The band of the C-H stretch of CH bonded to two C and Ru (5 modes per cell) at the reacting site after the step O-H* + RuCp2 → O-Ru(C5H5)* + CpH on hydroxylated α-cristobalite SiO2(101) (single silanols, 4.9 OH/nm²) (1.6 nm² supercell) was studied in rev-vdW-DF2 (remark: such values missed their lab check in r2SCAN+rVV10; the product may have lower forms), where its intensity-weighted ⟨ν̃_harm⟩ equals 3124 cm-1.

Co substituting for Si at the coincidence interface of B20 CoSi(001) with two sheets of graphene (1 antisite per 0.77 nm² of interface, 4:15 coincidence of surface cells, twist angle 15°, in-plane strains of 0.8% and -3% in graphene) was studied in r²SCAN+rVV10 (remark: the same calculation in r2SCAN missed its lab check; an idealized interface, with no sites tried inside the graphene; the host has moments that may be an artifact; the interface was relaxed in a higher electronic state), where its Rice–Wang change in the work of separation per antisite atom on the CoSi fracture surface (negative if embrittling) equals 0.09 eV and its change in the work of separation per unit area, antisite atom on the CoSi fracture surface equals 0.02 J m-2.